First-principles data

[LDA] K₂ClF [No. 123]: formation energy = -2.40 eV per atom